- Cl5K2Ni in I4mm, at the lattice parameters of Rb2NiCl5: r²SCAN elastic stiffness constant C44 2.21 GPa, maximum spin magnetic moment on a single atom 0.857 Bohr magnetons, Hill-averaged Poisson ratio 0.320, polycrystalline longitudinal sound velocity 2.587 km s⁻¹, transverse sound velocity vt of the polycrystalline aggregate 1.331 km s⁻¹, Debye temperature from elastic constants 143.5 K
- Au3Li4Sb in I4/mmm: GGA-PBEsol calculated E_gap 0.00 eV